Computed values

Calculations on SrPdTe in P63/mmc with r2SCAN+rVV10 yield a distance to the next valence band of 0.00 eV. Calculations on BaAs2O6 in P63/mcm with DFT-r2SCAN yield a distance to the next valence band of 0.00 eV.